At the DFT (PBEsol) level, NbZrTa2N4 [Pmm2] shows a density of states within about 0.2 eV of the Fermi energy of 0.328 states/eV per atom, a G_Hill of 198.1 GPa, a Hill-averaged Young's modulus of 494.9 GPa, a ν_VRH of 0.249, a longitudinal acoustic velocity (polycrystalline average) of 7.134 km/s and a transverse sound velocity vt of the polycrystalline aggregate of 4.125 km/s.
According to DFT (PBEsol), TaMoW2 [Fm-3m] has a density of states within about 0.2 eV of the Fermi energy of 0.408 states/eV per atom, a G_Hill of 124.8 GPa, a Hill-averaged Young's modulus of 326.8 GPa, a C11 of 480.3 GPa, a C12 of 187.6 GPa and a C44 of 112.2 GPa.
According to TPSS, Y3PdAg2 [P4/mmm] (lattice fixed to that of Y3PdZn2) has a density of states within about 0.2 eV of the Fermi energy of 0.750 states/eV per atom.
At the r2SCAN meta-GGA level, AgZnIn [F-43m] shows a density of states within about 0.2 eV of the Fermi energy of 0.335 states/eV per atom, a mean Fermi velocity ⟨vF⟩ of 13.02 10⁵ m/s, an isotropically averaged Drude plasma energy of 8.554 eV and a (ρλ)_avg over directions of 9.060 10⁻¹⁶ Ω m².
At the AM05 level, MnP-type NiSi (uniaxial [001] strain of -1%) shows a density of states within about 0.2 eV of the Fermi energy of 0.239 states/eV per atom, an energy difference ΔE with respect to the unstrained lattice of 0.553 meV per atom and a σ (uniaxial, tension positive) of -1.336 GPa.
At the r²SCAN+rVV10 level, Pd2B [C2/m] (lattice fixed to that of Ni2B) shows a density of states within about 0.2 eV of the Fermi energy of 0.215 states/eV per atom.
According to mBEEF, NiAs-type PtSn [P63/mmc] (-0.8% biaxial strain in the (11-20) plane) has a density of states within about 0.2 eV of the Fermi energy of 0.334 states/eV per atom, a mean Fermi velocity ⟨vF⟩ of 10.60 10⁵ m/s, an energy difference ΔE with respect to the unstrained lattice of 1.188 meV per atom and an average in-plane normal stress (+ tensile, − compressive) of -1.550 GPa.
According to mBEEF, SnPbGe2Te6 [P312] (+0.5% biaxial strain in the (0001) plane) has a density of states within about 0.2 eV of the Fermi energy of 0.276 states/eV per atom.
At the N12-SX level, TiTaWAg [P4mm] (lattice fixed to that of TiTaWRu) shows a density of states within about 0.2 eV of the Fermi energy of 0.696 states/eV per atom and a mean Fermi velocity ⟨vF⟩ of 4.822 10⁵ m/s.
At the r2SCAN meta-GGA level, RhPtAl2 [Pmmm] shows a density of states within about 0.2 eV of the Fermi energy of 0.281 states/eV per atom, a mean Fermi velocity ⟨vF⟩ of 7.472 10⁵ m/s, an isotropically averaged Drude plasma energy of 6.599 eV, a (ρλ)_avg over directions of 11.42 10⁻¹⁶ Ω m² and a ΔE relative to I4/mmm of 7.30 meV per atom.
At the HSE06 hybrid DFT level, VNiSi [Imma] shows a density of states within about 0.2 eV of the Fermi energy of 0.480 states/eV per atom, a G_Hill of 141.8 GPa, a Hill-averaged Young's modulus of 353.4 GPa, a ν_VRH of 0.246, a longitudinal acoustic velocity (polycrystalline average) of 7.972 km/s and a transverse sound velocity vt of the polycrystalline aggregate of 4.627 km/s.
At the r2SCAN meta-GGA level, HfTi2Au [P4/mmm] (lattice fixed to that of HfZr2Au) shows a density of states within about 0.2 eV of the Fermi energy of 1.090 states/eV per atom and a mean Fermi velocity ⟨vF⟩ of 2.022 10⁵ m/s.
At the DFT (PBEsol) level, MgY4Zn2Al [R-3m] shows a density of states within about 0.2 eV of the Fermi energy of 1.009 states/eV per atom, a G_Hill of 31.18 GPa, a Hill-averaged Young's modulus of 79.57 GPa, a C11 of 114.4 GPa, a C12 of 38.87 GPa and a C13 of 24.88 GPa.
At the rMS-RPBEl level, AgSn2Te3 [Immm] (uniaxial [010] strain of +1%) shows a density of states within about 0.2 eV of the Fermi energy of 0.383 states/eV per atom, an energy difference ΔE with respect to the unstrained lattice of 0.888 meV per atom and a σ (uniaxial, tension positive) of 0.845 GPa.
According to DFT (PBEsol), Ag2Cu2InSn [I4mm] has a density of states within about 0.2 eV of the Fermi energy of 0.347 states/eV per atom, a G_Hill of 14.43 GPa, a Hill-averaged Young's modulus of 41.18 GPa, a C11 of 114.4 GPa, a C12 of 74.08 GPa and a C13 of 78.75 GPa.
According to HISS, ZrNb2W3 [P4/mmm] (on the lattice of MoNb2W3) has a density of states within about 0.2 eV of the Fermi energy of 0.788 states/eV per atom.
At the r²SCAN+SOC level, HfTaNb [Imma] (lattice fixed to that of HfTaW) shows a density of states within about 0.2 eV of the Fermi energy of 1.693 states/eV per atom.
At the r2SCAN meta-GGA level, InVSe2 [P-6m2] (strained +0.75% in shear between [0001] and [1-100]) shows a density of states within about 0.2 eV of the Fermi energy of 0.553 states/eV per atom, a mean Fermi velocity ⟨vF⟩ of 3.576 10⁵ m/s, an energy difference ΔE with respect to the unstrained lattice of 0.050 meV per atom and a stress in shear of 0.096 GPa.
At the DFT (PBEsol) level, MgPd5 [Cmmm] (ε_biax = +2.4% in the (001) plane, all other strains zero) shows a density of states within about 0.2 eV of the Fermi energy of 1.107 states/eV per atom, an energy difference ΔE with respect to the unstrained lattice of 17.73 meV per atom and an average in-plane normal stress (+ tensile, − compressive) of 7.439 GPa.
According to r2SCAN meta-GGA, MnFeCoSn [Pmmm] has a density of states within about 0.2 eV of the Fermi energy of 0.505 states/eV per atom, a mean Fermi velocity ⟨vF⟩ of 4.694 10⁵ m/s, a spin polarization near the Fermi level of -15.75 % and a maximum atom-resolved spin moment of 3.557 μB.
According to HSE06 hybrid DFT, La2P [I41/amd] has a density of states within about 0.2 eV of the Fermi energy of 0.952 states/eV per atom, a G_Hill of 27.63 GPa, a Hill-averaged Young's modulus of 68.46 GPa, a C11 of 132.8 GPa, a C12 of 11.72 GPa and a C13 of 15.62 GPa.
According to HSE06 hybrid DFT, NbW2Mo2C5 [P3m1] has a density of states within about 0.2 eV of the Fermi energy of 0.219 states/eV per atom.
At the LAK level, MoRuAu [I4mm] shows a density of states within about 0.2 eV of the Fermi energy of 0.888 states/eV per atom and a mean Fermi velocity ⟨vF⟩ of 2.547 10⁵ m/s.
According to DFT (PBEsol), WTiMoS6 [P3m1] has a density of states within about 0.2 eV of the Fermi energy of 0.176 states/eV per atom.
At the vdW-DF2 level, ReRuRhGe [F-43m] shows a density of states within about 0.2 eV of the Fermi energy of 2.221 states/eV per atom and a mean Fermi velocity ⟨vF⟩ of 1.651 10⁵ m/s.
At the rSCAN level, ordered Nb0.4Ta0.6 [C2/m] (lattice fixed to that of Nb2Mo3) shows a density of states within about 0.2 eV of the Fermi energy of 1.227 states/eV per atom.
According to SG4, Nb4AlGeC2 [P-6m2] has a density of states within about 0.2 eV of the Fermi energy of 0.373 states/eV per atom.
According to N12, HfNbWC2 [R3m] has a density of states within about 0.2 eV of the Fermi energy of 0.293 states/eV per atom.
According to HSEsol+SOC, Ti3Pt [Pm-3n] (-2% biaxial strain in the (111) plane) has a density of states within about 0.2 eV of the Fermi energy of 0.788 states/eV per atom, an energy difference ΔE with respect to the unstrained lattice of 9.368 meV per atom and an average in-plane normal stress (+ tensile, − compressive) of -5.346 GPa.
At the DFT-LDA level, Ba2Rh [P63mc] shows a density of states within about 0.2 eV of the Fermi energy of 0.691 states/eV per atom.
At the DFT (PBEsol) level, NbMn [Pm-3m] shows a density of states within about 0.2 eV of the Fermi energy of 0.339 states/eV per atom, a mean Fermi velocity ⟨vF⟩ of 6.423 10⁵ m/s, a G_Hill of 95.18 GPa, a Hill-averaged Young's modulus of 252.1 GPa, a C11 of 451.8 GPa and a C12 of 132.9 GPa.
At the r²SCAN+SOC level, La3ZnIn2 [P4/mmm] (ε_biax = +2.25% in the (001) plane, all other strains zero) shows a density of states within about 0.2 eV of the Fermi energy of 0.842 states/eV per atom, an energy difference ΔE with respect to the unstrained lattice of 9.458 meV per atom and an average in-plane normal stress (+ tensile, − compressive) of 2.165 GPa.